{"formula": "TiMoCN", "sg": "P31m", "xc": "hybrid DFT (HSE06)", "remark": "doubtful: it includes the strain energy of another functional's geometry", "formation energy [eV/atom]": -0.51}
{"formula": "Nb-Zn compound NbZn2", "sg": "P6/mmm", "xc": "MACE-MPA-0 (machine-learned potential)", "formation energy [eV/atom]": -0.02}
{"formula": "Cu2TlGaSe4 (copper thallium gallium selenide)", "sg": "I-42m", "xc": "MACE-MPA-0+D3(BJ) (machine-learned potential)", "formation energy [eV/atom]": -0.33}
{"formula": "Cd-La-Au-Ga compound CdLaAuGa", "sg": "F-43m", "xc": "PET-OMat-S (machine-learned potential)", "formation energy [eV/atom]": -0.55}
{"formula": "W-Mo-Cr compound WMo2Cr", "sg": "F-43m", "xc": "hybrid DFT (HSE06)", "formation energy [eV/atom]": 0.30}
{"formula": "RuPtNiSi3 (ruthenium platinum nickel silicide)", "sg": "R3m", "xc": "optB88-vdW", "remark": "doubtful: it includes the strain energy of another functional's geometry", "formation energy [eV/atom]": -0.22}
{"formula": "SrBaO2 (strontium barium oxide)", "sg": "I41/amd", "xc": "DFT (PBEsol)", "formation energy [eV/atom]": -2.71}
{"formula": "Sc-Mo-Cr compound ScMoCr4", "sg": "F-43m", "xc": "PET-OMat-S (machine-learned potential)", "formation energy [eV/atom]": 0.04}